Simulation summary

NiCoTa (space group I4mm, no. 107) by PET-OMat-S (machine-learned potential) => incompressibility 200 GPa
(010)-oriented AlZnCu4 surface (space group C2/m, no. 12), film 7.0 angstroms in thickness by LDA (remark: doubtful) => density of states within about 0.2 eV of the Fermi energy 0.355 states/eV per atom